DFT results

Compound & Space group & Case & Functional & Remark & Result \\
\hline
ordered AlP₀.₄As₀.₆ & C2 & (100) slab, thickness t = 4.4 Å & PBEsol & - & electron affinity 4.74 eV \\
Ti₂TaMo₃ & P3m1 & (112̄0) slab, thickness t = 9.1 Å & r2SCAN+SOC & - & work function 4.63 eV \\
Na₂C₂PN & Pmm2 & - & PBEsol & doubtful: the cell and its end members may not have kept one structure & energy of mixing from NaCN and NaCP in the Pmmn structure 76.85 meV/atom \\
awaruite (Ni₃Fe) & - & Ru_Fe center, 1-in-8 replacement & r2SCAN+rVV10 & - & density of states within about 0.4 eV of the Fermi level 0.647 states/eV per atom; spin polarisation near the Fermi level -55.43 %; net spin moment of the cell 41.59 μB; largest spin moment on one atom 3.234 μB \\